Crystal & Space group & Case & Functional & Remark & Result \\
\hline
rhombohedral Ca$_{2}$SiCO$_{6}$ & R32, No. 155 & - & DFT-r2SCAN & - & mean atomic volume 13.2 Å³ per atom \\
monoclinic Si$_{5}$C$_{4}$Ge & Cm, No. 8 & neutral vacancy on the C sublattice (site 4 of 4), pure-element reservoirs, 30-atom supercell & PET-MAD-S 1.6 (machine-learned potential) & - & defect formation energy 2.19 eV \\
trigonal W$_{3}$TaS$_{6}$Te$_{2}$ & P3m1, No. 156 & Sb substitutional on Te (next to 3 W), 25% Sb substitution & rev-vdW-DF2 & doubtful & D(E) averaged from about 0.4 eV below to about 0.4 eV above E$_{F}$ 0.313 states/eV per atom \\
B2AlN3 & I-4m2 & (100) surface, 6.8 Å film & DFT-PBE & - & calculated bandgap energy 1.47 eV \\
Na2NiCl4 & Pbam & - & DFT-PBE & - & CBM effective mass 2.62 m₀ \\
orthorhombic TiGeSi & F222, No. 22 & Zn substitutional on Si, 1 out of 12 & DFT-r2SCAN & - & a 4.915 angstrom; lattice parameter b 8.442 angstrom; c lattice constant 8.670 angstrom; average distance from the impurity site to the 10 nearest atoms 2.744 angstrom; relative variation of the volume per atom 0.711 % \\
orthorhombic ZnMg$_{3}$S$_{3}$O & Amm2, No. 38 & neutral Mg antisite on the Zn site, pure-element reservoirs, 32-atom supercell & SevenNet-l3i5+D3(BJ) (machine-learned potential) & - & defect formation energy -1.12 eV \\
SnGeSe2 & R3m & - & DFT-r2SCAN & doubtful: it includes the strain energy of another functional's geometry & formation energy per atom -0.28 eV per atom \\
orthorhombic GaB$_{2}$N$_{3}$ & Imm2, No. 44 & S substitutional on N (3-fold site), 1 out of 15 & rSCAN & doubtful: it includes the strain energy of another functional's geometry & substitution energy E$_{sub}$ 4.79 eV \\
monoclinic BiAgO$_{2}$ & C2/m, No. 12 & (010) surface, 5.3 Å thick & DFT-HSE06 & - & electron affinity 3.15 eV \\
NiAs-type titanium monosulphide & - & (10$\bar{1}$0) surface, 5.6 Å thick & DFT-PBEsol & - & mean nearest-neighbour (NN) spacing 2.391 angstrom; slab thickness d between the centres of the outermost atoms 4.688 angstrom; closest atom–atom distance 2.373 angstrom \\
HfVS4 & C2/m & - & DFT-PBE & - & D(E) averaged from about 0.2 eV below to about 0.2 eV above E$_{F}$ 0.473 states/eV per atom; spin polarization around the Fermi energy 88.47 %; largest on-site spin moment 1.041 Bohr magnetons \\
Sn2GeSi & R3m & Ga substituting for Sn (next to 1 Ge and 3 Si), 1 in 14 & DFT-PBEsol & - & a 4.244 angstrom; c lattice constant 20.89 angstrom; average distance from the impurity site to the 4 nearest atoms 2.459 angstrom; relative variation of the volume per atom -2.111 % \\
orthorhombic Ti$_{2}$Ag$_{4}$K$_{3}$CsTe$_{8}$ & Amm2, No. 38 & - & DFT-r2SCAN & - & hole effective mass m$_{h}$* harmonically averaged over directions 0.440 m₀; alloy formation enthalpy from the P42/mcm parent compounds Cs$_{2}$Ag$_{2}$TiTe$_{4}$ and K$_{2}$Ag$_{2}$TiTe$_{4}$ 2.834 meV/atom \\
trigonal SnSTe & P3m1, No. 156 & 2D sheet, 2 layers thick & rev-vdW-DF2 & - & D(E) averaged from about 0.2 eV below to about 0.2 eV above E$_{F}$ 0.424 states/eV per atom \\
trigonal SnZrSe$_{4}$ & P$\bar{3}$m1, No. 164 & Ga substitutional on Sn, 1 out of 4 & r²SCAN+D3(BJ) & doubtful: the moment doesn't fit the electron count, so bands are partly filled on this k-mesh & calculated largest eigenvalue gap in the neighborhood of the Fermi level 0.454 eV; calculated highest occupied to lowest unoccupied eigenvalue gap 0.000 eV \\